DFT results

HSE06 on r2SCAN geometries run on amorphous InGaZnO4, Zn atom (neighbours O at 1.90, 1.99 and 2.12 Å; H at 1.76 Å; nearest metal Ga at 2.86 Å; 1.76 Å from the defect) at an O vacancy holding one H (charge 0; as H on metal; the missing O was bonded to 1 Ga and 2 Zn; nearest metals Ga at 1.9 Å, Zn at 1.9 Å, Zn at 2.2 Å, Zn at 3.4 Å and Ga at 3.8 Å) (remark: a learned potential made the glass; it may ionize in a larger cell; this form is never the stable one in HSE06) finished: local s spin magnetization inside the PAW sphere = 0.008 electrons, spin-up minus spin-down p occupancy of the atom's PAW sphere = 0.009 electrons, d contribution to the atomic spin moment inside the PAW sphere = 0.005 electrons